Computed values

Sr2Sn2Bi (Cmmm), (110) surface, 13.1 Å film
functional: HISS
workfunction: 3.28 eV

BiIn<sub>3</sub>Te<sub>4</sub> (I4/mmm, #139), Bi<sub>Te</sub>[0] center (next to 1 Bi and 5 In), 32-atom cell, from the pure elements
functional: MACE-MPA-0 (machine-learned potential)
formation energy: 0.66 eV

ordered Mg<sub>0.5</sub>Cd<sub>0.125</sub>Hg<sub>0.125</sub>Zn<sub>0.25</sub>Se (Pm, #6)
functional: HSE06
mean atomic volume: 26.2 Å^3/atom

Ga<sub>7</sub>Te<sub>10</sub> (R32, #155), Li<sub>Ga</sub> center (site 2 of 3), 1 in 14
functional: PBEsol
calculated maximum bandgap in the neighbourhood of the Fermi energy: 0.908 eV
calculated highest occupied to lowest unoccupied eigenvalue gap: 0.908 eV

Pt2Au2Cu3 (P-1), (100) surface, 8.1 Å film
functional: MACE-MPA-0 (machine-learned potential)
surface energy: 1.31 J/m^2

ordered Cd<sub>0.5</sub>Zn<sub>0.5</sub>S<sub>0.75</sub>Te<sub>0.25</sub>(11-20) surface (R3m, #160), 6.1 Å film
functional: GAM
calculated smallest valence-to-conduction band gap at the same k-point: 1.866 eV

ordered VSnS<sub>1.5</sub>Se<sub>2.5</sub> (Cm, #8), isolated sheet, 2 layers
functional: HSE06+D3(BJ)
maximum site-projected spin moment: 1.385 μB

Rh3NiZn4 (P4/mmm), Au substituting for Rh (8-fold site), 1 in 12
functional: r2SCAN
energy of substitution: -0.03 eV

Bi<sub>3</sub>Sr<sub>5</sub> (P6<sub>3</sub>/mcm, #193), Y<sub>Sr</sub> center (3-fold site), 1 in 20
functional: r2SCAN
density of states N(E) averaged over approximately E<sub>F</sub> ± 0.4 eV: 0.281 states/eV per atom

LaTaO<sub>4</sub> (lanthanum tantalate) (I4<sub>1</sub>/a, #88), (001) slab, 8.6 Å film
functional: vdW-DF2
surface energy: 0.87 J/m^2

Zr<sub>3</sub>Sb<sub>4</sub> (I4/mmm, #139), Si<sub>Sb</sub> center (next to 4 Sb and 6 Zr), 12.5% Si
functional: HSE06
density of states N(E) averaged over approximately E<sub>F</sub> ± 0.4 eV: 0.386 states/eV per atom

Nb<sub>3</sub>Ti<sub>5</sub>C<sub>2</sub>N<sub>6</sub> (Pm, #6), v<sub>C</sub>[0] center (next to 4 Nb and 2 Ti), 32-atom cell, from the pure elements
functional: r2SCAN+SOC
remark: doubtful: it includes the strain energy of another functional's geometry
formation energy: 0.80 eV

Bi<sub>2</sub>Sr<sub>2</sub>O<sub>2</sub>S<sub>3</sub>(010) surface (C2/m, #12), 7.9 Å film
functional: SCAN+rVV10
remark: doubtful: it includes the strain energy of another functional's geometry
surface energy: 0.72 J/m^2

Pt<sub>2</sub>RuZr<sub>6</sub>Si<sub>6</sub> (Immm, #71)
functional: PBEsol
heat of formation: -1.06 eV per atom

Bi2S3O12 (C2/c), Sb substituting for Bi, 1 in 4
functional: HSE06
energy of substitution: 0.70 eV

Al<sub>3</sub>CoTa<sub>2</sub> (P6<sub>3</sub>/mmc, #194)
functional: PET-OMat-S (machine-learned potential)
remark: without LO-TO splitting
top zone-centre optical mode: 522 1/cm

IrGeP(010) surface (Pmn2<sub>1</sub>, #31), 10.8 Å film
functional: GAM
surface energy: 1.59 J/m^2

Pd5CuSn2 (Pbam), neutral N interstitial, 32-atom cell, from the pure elements
functional: r2SCAN
formation energy: 3.10 eV

Zn<sub>4</sub>Cd<sub>2</sub>Mg<sub>6</sub>Te<sub>3</sub>S<sub>9</sub> (Pm, #6)
functional: PBEsol
m<sub>e</sub>*: 0.16 m_0

Pb<sub>2</sub>FeAcO<sub>6</sub> (R3, #146), Ge<sub>Pb</sub> center (site 2 of 2), 1 in 6
functional: r2SCAN
unit-cell parameter a: 5.586 Å
c: 17.18 Å
average of the 6 shortest interatomic distances from the doping site: 2.688 Å
change in average atomic volume: 1.979 %

La2Pd5Zn2 (P4/mmm), neutral La vacancy (16-fold site), 36-atom cell
functional: HSEsol
density of states N(E) averaged over approximately E<sub>F</sub> ± 0.4 eV: 0.304 states/eV per atom

hexagonal GaYO<sub>3</sub> (P6<sub>3</sub>cm, #185), Be<sub>Ga</sub> center, 1 in 6
functional: DD-RSH-CAM
calculated highest occupied to lowest unoccupied eigenvalue gap: 4.251 eV
total spin moment per cell: 1 μB
maximum site-projected spin moment: 0.729 μB

Au<sub>2</sub>PdTi(001) surface (Pmmn, #59), 9.9 Å film
functional: TM
density of states N(E) averaged over approximately E<sub>F</sub> ± 0.2 eV: 0.837 states/eV per atom

InBa<sub>5</sub>Si<sub>2</sub> (I4/mcm, #140), v<sub>In</sub>[0] center, 32-atom cell
functional: r2SCAN
mean outward displacement of first-shell atoms from the defect site: 0.031 Å
largest displacement of a host atom: 0.320 Å

GaPtBa<sub>2</sub>(11-20) surface (R3m, #160), 4.5 Å film
functional: PBEsol
workfunction: 2.50 eV

ordered YGa<sub>1.5</sub>Al<sub>1.5</sub> (R-3m, #166)
functional: MACE-MPA-0 (machine-learned potential)
elastic stiffness c44: 46.92 GPa
Poisson's ratio (Hill): 0.259
aggregate compressional wave velocity V<sub>P</sub>: 4.933 km/s
transverse elastic wave velocity in the polycrystal: 2.815 km/s
Debye temperature from elastic wave velocities: 346.0 K

CoC<sub>6</sub>N<sub>6</sub>H<sub>3</sub> (hydrogen hexacyanocobaltate(III)) (P-31m, #162), v<sub>H</sub>[0] center, 32-atom cell
functional: r2SCAN
total spin moment per cell: 1 μB
maximum site-projected spin moment: 0.240 μB

CuTlSe (P4/nmm, #129), isolated sheet, 2 layers
functional: MS0
ionisation energy: 3.03 eV

Pt<sub>3</sub>SnS<sub>4</sub>Se<sub>4</sub> (Cm, #8), isolated sheet, 1 layer
functional: HSE12+SOC
remark: doubtful
electron affinity (EA): 4.56 eV

Ag<sub>6</sub>La<sub>5</sub>Sr (Cmmm, #65)
functional: PBEsol
mean atomic volume: 26.7 Å^3/atom

Al<sub>2</sub>Rh<sub>4</sub>MnCr (P4/mmm, #123), Ni<sub>Cr</sub> center, 1 in 4
functional: r2SCAN
energy of substitution: 0.17 eV

ordered In<sub>0.6</sub>Al<sub>0.2</sub>Ga<sub>0.2</sub>P (Pm, #6)
functional: r2SCAN
hole eff. mass (directional harmonic avg.): 0.239 m_0
E<sub>mix</sub> (ref. In<sub>3</sub>Al<sub>2</sub>P<sub>5</sub> and In<sub>3</sub>Ga<sub>2</sub>P<sub>5</sub>, both R3m): 0.573 meV atom⁻¹